First-principles data

According to RPA+ on r²SCAN's orbitals, La<sub>i</sub> migration in diamond-cubic carbon (q=+3) (remark: In r2SCAN, with 2 unpaired electrons, a form that isn't compact lies up to 1.6 eV below the one that the barrier counts from; r2SCAN's gap at that k-point is only 0.25 eV in one structure, and the RPA is unsure at small gaps; r2SCAN's own value at that k-point differs by 0.38 eV from that with the cell's usual sampling, so the defect's levels disperse or its state differs) has an E<sub>mig</sub> for diffusion in three dimensions of 2.34 eV.
At the RPA+ on HSE06's orbitals level, P-vacancy-assisted migration of P-site S in zinc-blende indium phosphide (q=0) (remark: The program warned of gap_may_close; this method missed its lab check) shows an E<sub>mig</sub> for diffusion in three dimensions of 2.13 eV.
According to RPA+ on HSE06's orbitals, Ag migration by the interstitial mechanism in Si (diamond-cubic, charge +1) has an E<sub>mig</sub> for diffusion in three dimensions of 0.40 eV.
According to RPA+ on r²SCAN's orbitals, N migration by the interstitial mechanism in ZnTe (zinc-blende, charge -1) (remark: The final single points moved r2SCAN's barrier by +0.13 eV, so it depends on the k-points, or on which electronic state a run finds; this method missed its lab check) has an E<sub>mig</sub> for diffusion in three dimensions of 0.80 eV.
According to RPA+ on HSE06's orbitals, N migration by the vacancy mechanism in HfO2 (polar orthorhombic, on O's site, paired with a vacancy of O, charge -1) (remark: The program warned of excitonic_instability at the lowest form or on the highest hop, so an electronic state may not be the lowest; At the highest saddle the closed shell isn't the lowest electronic state; If the spin changes on the way, to 2 unpaired electrons, the barrier in HSE06 could be as low as 3.03 eV; The program warned of excitonic_instability and gap_may_close; this method missed its lab check) has a migration barrier along [0 0 1] of 2.99 eV.
At the DFT-HSE06 level, Ca<sub>i</sub> migration in corundum alumina (q=+2) (remark: r2SCAN's value in the smaller cell, where this and the later corrections are taken, differs from the larger cell's by 0.29 eV; this method missed its lab check) shows an E<sub>mig</sub> for diffusion in three dimensions of 3.10 eV.
At the RPA+ on HSE06's orbitals level, Ga<sub>i</sub> migration in 4H-silicon carbide (q=+3) (remark: this method missed its lab check) shows a diffusion barrier in the (0 0 1) plane of 1.62 eV.
According to DFT-r2SCAN, B migration by the interstitial mechanism in CdTe (zinc-blende, charge +1) (remark: this method missed its lab check) has an E<sub>mig</sub> for diffusion in three dimensions of 0.73 eV.
According to DFT-HSE06, Cl<sub>i</sub> migration in zinc-blende ZnSe (q=+1) (remark: this method missed its lab check) has an E<sub>mig</sub> for diffusion in three dimensions of 0.61 eV.
At the DFT-r2SCAN level, Au<sub>i</sub> migration in zircon-type ZrSiO<sub>4</sub> (q=-1) shows a migration barrier along [0 0 1] of 0.31 eV and a 3D migration energy E<sub>m</sub> (upper bound) of 0.60 eV.
According to DFT-HSE06, Ca<sub>i</sub> migration in zinc-blende gallium arsenide (q=+2) has a barrier to long-range migration in three dimensions of 1.52 eV.
At the DFT-HSE06 level, Mn migration by the interstitial mechanism in TiO2 in I41/amd (anatase, charge +3, unpaired electrons: 4) shows a barrier to long-range migration in three dimensions of 1.01 eV.
At the DFT-r2SCAN level, As<sub>i</sub> migration in β-gallium oxide (q=+3) shows a migration barrier along [0 1 0] of 0.72 eV, an upper-bound migration energy E<sub>m</sub> parallel to the (1 0 0) plane of 1.78 eV and a 3D migration energy E<sub>m</sub> (upper bound) of 1.90 eV.
At the DFT-r2SCAN level, Ag<sub>i</sub> migration in rutile germanium dioxide (q=+2, unpaired electrons: 1) (remark: this method missed its lab check) shows a migration barrier along [0 0 1] of 0.31 eV.
At the DFT-HSE06 level, O-vacancy-assisted migration of O-site F in rhombohedral lanthanum aluminate (q=+3) (remark: The guest and the vacancy have formal charges of one sign, so they may repel, and be kept together only by the definition) shows a barrier to long-range migration in three dimensions of 0.61 eV and a peak energy of the highest guest-atom jump of 0.51 eV.
According to DFT-r2SCAN, He<sub>i</sub> migration in rock-salt magnesium oxide (q=0) (remark: this method missed its lab check) has an E<sub>mig</sub> for diffusion in three dimensions of 0.79 eV.
According to CCSD(T) embedded in RPA+, S migration by the interstitial mechanism in ZrO2 (monoclinic, charge +2) (remark: In earlier runs, with structures that HSE06 relaxed itself, its barrier was 2.32 eV, so r2SCAN's may not suit this or the later methods; this method missed its lab check) has a diffusion barrier in the (1 0 0) plane of 2.39 eV.
At the DFT-HSE06 level, Ag<sub>i</sub> migration in diamond-cubic germanium (q=+1) shows a barrier to long-range migration in three dimensions of 0.32 eV.
At the r²SCAN on a learned potential's paths level, F migration by the interstitial mechanism in LaF3 in P-3c1 (charge: -1, path: the easiest) shows a diffusion barrier of 0.08 eV.
According to DFT-r2SCAN, K migration by the interstitial mechanism in AlN (wurtzite, charge +1) (remark: r2SCAN's barrier changed by +0.34 eV from the smaller supercell to the larger, so it may not be converged in the cell's size; this method missed its lab check) has a diffusion barrier in the (0 0 1) plane of 0.97 eV.
At the DFT-r2SCAN level, interstitial vanadium diffusion in bulk 2H-tungsten diselenide (q=+2, unpaired electrons: 3) (remark: r2SCAN's barrier changed by -0.15 eV from the smaller supercell to the larger, so it may not be converged in the cell's size; In r2SCAN, at the lowest form or the saddle, the supercell's whole layers have slid past each other by 0.3 Å, which one atom in a real crystal can't cause, so the real barrier may differ) shows a migration energy in the (0 0 1) plane of 1.30 eV.
At the r²SCAN on a learned potential's paths level, Al migration by the interstitial mechanism in delta-Pd2Al3 in P-3m1 (path: the easiest) shows a diffusion barrier of 0.58 eV.
At the RPA+ on HSE06's orbitals level, Ag<sub>i</sub> migration in bixbyite indium oxide (q=+1) (remark: this method missed its lab check) shows an E<sub>mig</sub> for diffusion in three dimensions of 1.25 eV.
At the r²SCAN+rVV10 on a learned potential's paths level, In<sub>i</sub> migration in cubic ordered InAs<sub>0.875</sub>P<sub>0.125</sub> in F-43m (ion charge: 3, path: the easiest) shows a diffusion barrier of 0.84 eV.
At the DFT-r2SCAN level, Ni<sub>i</sub> migration in fluorite-type calcium fluoride (q=+2, unpaired electrons: 2) (remark: this method missed its lab check) shows an E<sub>mig</sub> for diffusion in three dimensions of 2.10 eV.
According to r²SCAN on a learned potential's paths, Al vacancy hopping in cubic aluminum in Fm-3m (path: the easiest) has a diffusion barrier of 0.78 eV.
At the DFT-HSE06 level, N<sub>i</sub> migration in zircon-type hafnium silicate (q=-3) (remark: this method missed its lab check) shows a migration barrier along [0 1 0] of 1.66 eV.
At the DFT-r2SCAN level, As-vacancy-assisted migration of As-site S in zinc-blende boron arsenide (q=0) (remark: In r2SCAN the search met a form with two or more host atoms on other elements' sites, 4.0 eV under the path's top; The program warned of excitonic_instability at the lowest form or on the highest hop, so an electronic state may not be the lowest; At the highest saddle the closed shell isn't the lowest electronic state; this method missed its lab check) shows an E<sub>mig</sub> for diffusion in three dimensions of 6.45 eV.
According to DFT-r2SCAN, Cu<sub>i</sub> migration in bulk 2H-tungsten disulfide (q=+1) (remark: this method missed its lab check) has a diffusion barrier in the (0 0 1) plane of 0.47 eV.
At the DFT-r2SCAN level, W<sub>i</sub> migration in hexagonal boron nitride (q=+2, unpaired electrons: 2) shows a migration energy in the (0 0 1) plane of 1.83 eV.
At the CCSD(T) embedded in RPA+ level, Li<sub>i</sub> migration in tetragonal strontium titanate (q=+1) (remark: this method missed its lab check) shows an E<sub>mig</sub> for diffusion in three dimensions of 0.80 eV.
According to CCSD(T) embedded in RPA+, Li migration by the interstitial mechanism in Si2N2O (orthorhombic, charge +1) (remark: this method missed its lab check) has a migration barrier along [0 0 1] of 0.18 eV.